Computed values

tetragonal Ti-Al compound TiAl3 in I4/mmm, No. 139, one P atom captured by the Ti monovacancy, P coordination: 3 Ti + 9 Al, one Al atom shifted from Al site to Ti site / r²SCAN / shortest P-Ti distance: 2.44 Å / shortest P-Al distance: 2.64 Å / distance of P from the nearest ideal Al site (a vacated one): 0.18 Å